First-principles data

Calculations on tetragonal Pt5SnP [P4/mmm, #123] with r²SCAN yield a 450 nm reflectance of 55 %, a 550 nm reflectance of 53 %, a 633 nm reflectance of 50 % and a 650 nm reflectance of 50 %.